orthorhombic Al1 Ga1 N2 (Pmc2_1, orthorhombic) by HSE06+BSE -> index of refraction at 589 nm (excitons included) 2.308
orthorhombic Ga5 Hf2 Zn1 (Cmmm, orthorhombic) by DFT-HSE06 -> density of states within about 0.2 eV of the Fermi energy 0.326 states/eV per atom
cubic W1 Zn7 (Fm-3m, cubic) by DFT-r2SCAN -> density of states within about 0.2 eV of the Fermi energy 0.240 states/eV per atom
orthorhombic Ir1 Ti3 (Immm, orthorhombic) by DFT (LDA) -> density of states within about 0.2 eV of the Fermi energy 1.094 states/eV per atom, Fermi-surface average of vF 2.685 10⁵ m/s